| Compound | Symmetry | Case | Method | Result |
|---|---|---|---|---|
| 3R-WSe2 | R3m | at 300 K | r2SCAN+rVV10 | v_median of heat carriers along the axis of smallest κ 1.1 km/s; median relaxation time of heat-carrying phonons along the lowest-κ direction 99 ps |
| Gd2OSe2 | Pnma, orthorhombic | at 300 kelvin | r2SCAN | v_median of heat carriers along the axis of smallest κ 1.4 km/s; median relaxation time of heat-carrying phonons along the lowest-κ direction 25 ps |
| 2H-molybdenum(IV) selenide | - | at 600 kelvin | r2SCAN+rVV10 | v_median of heat carriers along the axis of smallest κ 1.1 km/s; median relaxation time of heat-carrying phonons along the lowest-κ direction 30 ps |
| Ca6Ni5O15 | P21 | at 300 K | r2SCAN+U | median heat-carrier speed in the most thermally conductive direction 3.2 km/s; median lifetime of phonons carrying heat along the best-conducting direction 3.8 ps |
| CoFeS2 | Aem2 | at 300 K | r2SCAN+rVV10 | v_median of heat carriers along the axis of smallest κ 1.3 km/s; median relaxation time of heat-carrying phonons along the lowest-κ direction 44 ps |
| Gd3RuO7 | Cmc21, orthorhombic | at 300 kelvin | r2SCAN | v_median of heat carriers along the axis of smallest κ 1.6 km/s; median relaxation time of heat-carrying phonons along the lowest-κ direction 2.5 ps |
| CrBON | Pmc21, orthorhombic | at 600 kelvin | r2SCAN | v_median of heat carriers along the axis of smallest κ 4.1 km/s; median relaxation time of heat-carrying phonons along the lowest-κ direction 2.6 ps |
| calcium gallium sulfide | Cccm, orthorhombic | at 300 kelvin | r2SCAN | median heat-carrier speed in the most thermally conductive direction 2.6 km/s; median lifetime of phonons carrying heat along the best-conducting direction 6.1 ps |